Calculated properties

DFT-PBEsol run on SrCaNb2O6 [I-42m], (100) surface, 11.2 Å film finished: work function Φ = 2.71 eV